{"formula": "CuAl2-type Ta2Ni", "sg": "I4/mcm", "case": "Pd substituting for Ni, 1 in 8", "xc": "DFT (r2SCAN)", "density of states within about 0.4 eV of the Fermi energy [states/eV per atom]": 0.833}
{"formula": "(100) In4GaN5 surface", "sg": "Imm2", "case": "6.9 Å thick film", "xc": "DFT (r2SCAN)", "electron affinity (EA) [eV]": 4.5}
{"formula": "CdSbO2Cl", "sg": "P21/m", "xc": "HISS+SOC", "computed direct band gap [eV]": 4.066, "hole effective mass (harmonic mean over directions) [m₀]": 1.134}
{"formula": "Ag5In3", "sg": "P3m1", "case": "neutral V_Ag (site 1 of 5), simulation box of 32 atoms", "xc": "r2SCAN+rVV10", "density of states within about 0.4 eV of the Fermi energy [states/eV per atom]": 0.315}
{"formula": "(10-10) RbVBr3 surface", "sg": "P63/mmc", "case": "12.7 Å thick film", "xc": "hybrid DFT (HSE06)", "computed energy gap [eV]": 3.3}
{"formula": "NaMgIrH6", "sg": "F-43m", "case": "Au substituting for Mg, 1 in 4", "xc": "B3PW91", "computed largest gap near EF [eV]": 3.382, "computed energy separation between the highest filled and lowest empty states [eV]": 0.000, "net magnetic moment of the simulation cell (spin only) [Bohr magnetons]": 1, "maximum atom-resolved spin moment [Bohr magnetons]": 0.252}
{"formula": "(010) Sc6Au5Ag surface", "sg": "Cmmm", "case": "14.3 Å thick film", "xc": "DFT (PBEsol)", "density of states within about 0.2 eV of the Fermi energy [states/eV per atom]": 0.930}
{"formula": "LaPt2PdSi2", "sg": "P-3m1", "case": "(10-10) surface, 10.9 Å film", "xc": "hybrid DFT (HSE06)", "vacuum work function [eV]": 4.6}